Formula; Symmetry; System; Method; Remark; Formation energy E_f [eV]
U2Ni12P7; P-6; neutral V(P) center (7-fold site), 42-atom supercell, elemental reference states; DFT-LDA; doubtful: it includes the strain energy of another functional's geometry; 3.38
PbSn4Te5; C2/m; neutral Sn vacancy (site 1 of 2), 30-atom cell, from the pure elements; DFT-LDA; doubtful: it includes the strain energy of another functional's geometry; 1.27
Ni2Se3; R-3c; neutral Se interstitial, 30-atom cell, Ni-rich; optB86b-vdW; doubtful: it includes the strain energy of another functional's geometry; 2.55
Ga6Al2N5P3; Pm; neutral Ga vacancy (site 6 of 6), 32-atom cell, from the pure elements; MS1; doubtful: it includes the strain energy of another functional's geometry; 2.97
Sr8BiSb5; I-4; neutral V(Sr) center (site 2 of 2), 28-atom supercell, elemental reference states; r2SCAN+SOC; doubtful: it includes the strain energy of another functional's geometry; 3.59
Hf2InN; R3m; neutral Hf(In) center, 28-atom supercell, elemental reference states; DFT (PBEsol); -; 0.85
Ga4NPAs2; Amm2; neutral V(Ga) center (next to 2 N), 32-atom supercell, elemental reference states; DFT (PBEsol); -; 1.85
Mg2Zn3S4Se; Cm; neutral V(S) center (site 2 of 4), 30-atom supercell, elemental reference states; r2SCAN+rVV10; -; 4.29
TiTa6W5; Immm; neutral V(Ta) center (next to 1 Ti and 7 W), 24-atom supercell, elemental reference states; rev-vdW-DF2; doubtful: it includes the strain energy of another functional's geometry; 4.70
YCu2Ga2; I4/mmm; neutral V(Cu) center, 25-atom supercell, elemental reference states; TM; doubtful: it includes the strain energy of another functional's geometry; 0.75
ordered La3In0.75Al0.25; P4/mmm; neutral V(La) center (site 5 of 5), 32-atom supercell, elemental reference states; BEEF-vdW; doubtful: it includes the strain energy of another functional's geometry; 1.42
ordered In0.5Ga0.5Sb; Pm; neutral V(Sb) center (site 1 of 6), 24-atom supercell, elemental reference states; DFT (r2SCAN); -; 2.60
TiMoMn4; F-43m; neutral V(Ti) center, 24-atom supercell, elemental reference states; DFT-LDA; doubtful: it includes the strain energy of another functional's geometry; 4.10
TiV3O8; Pm; neutral V vacancy (site 1 of 3), 24-atom cell, from the pure elements; hybrid DFT (HSE06); doubtful: it includes the strain energy of another functional's geometry; 7.72
Sr9CaSi6; C2/m; neutral Sr vacancy (site 1 of 3), 32-atom cell, from the pure elements; hybrid DFT (HSE06); doubtful: it includes the strain energy of another functional's geometry; 1.59
Zr4CoNi; I422; neutral V(Ni) center, 24-atom supercell, elemental reference states; DFT (r2SCAN); -; 2.09
Sr3Pd4Sb4; Pmmm; neutral Sr(i) center, 33-atom supercell, elemental reference states; PET-OMat-S (machine-learned potential); -; 0.97
Ca2Zn3Ga4Sn; P-4m2; neutral V(Ga) center (site 2 of 3), 30-atom supercell, elemental reference states; hybrid DFT (HSE06); doubtful: it includes the strain energy of another functional's geometry; 1.26
InGaAs2; R3; neutral As vacancy (site 1 of 4), 32-atom cell, from the pure elements; hybrid DFT (HSE06); doubtful: it includes the strain energy of another functional's geometry; 2.94
ScPS4; -; neutral V(S) center (site 2 of 4) in a sheet, 36-atom supercell, elemental reference states; BEEF-vdW; doubtful: it includes the strain energy of another functional's geometry; 1.14
ilmenite CdSnO3; -; neutral Sn(Cd) center, 40-atom supercell, elemental reference states; DFT (r2SCAN); -; 1.07
RhPd3Ge4; Pm; neutral Pd(i) center, 32-atom supercell, elemental reference states; DFT-LDA; doubtful: it includes the strain energy of another functional's geometry; 0.40
Ga7As4Sb3; Cm; neutral Sb vacancy (site 3 of 3), 28-atom cell, from the pure elements; DFT (r2SCAN); -; 3.08
ZrCuSn; P31m; neutral Zr(Sn) center (6-fold site), 27-atom supercell, elemental reference states; MACE-MPA-0 (machine-learned potential); -; 1.73
ZrTa2C3; I4/mmm; neutral V(Zr) center, 30-atom supercell, elemental reference states; DFT (r2SCAN); -; 5.91
Zr2RuZn3; R-3m; neutral V(Zn) center, 24-atom supercell, elemental reference states; DFT-LDA; doubtful: it includes the strain energy of another functional's geometry; 2.33
Y2Pd6B; P4/mmm; neutral V(Pd) center (13-fold site), 36-atom supercell, elemental reference states; DFT (PBEsol); -; 2.10
Mg3Y3IrCuZn; P3; neutral V(Mg) center, 27-atom supercell, elemental reference states; DFT (PBEsol); -; 1.62
ZrPd2Si2; Cmc2_1; neutral Pd(Si) center (5-fold site), 30-atom supercell, elemental reference states; PET-OMat-S (machine-learned potential); -; 1.42
SnSi3C; R3m; neutral V(Si) center (site 6 of 6), 40-atom supercell, elemental reference states; DFT-LDA; doubtful: it includes the strain energy of another functional's geometry; -0.64
Y8Ge3SbTe4; R-3m; neutral Te(Ge) center, 32-atom supercell, elemental reference states; DFT-LDA; doubtful: it includes the strain energy of another functional's geometry; -1.25
CdSe; R3m; neutral Li interstitial, 24-atom cell, Se-rich; DFT (r2SCAN); -; 0.00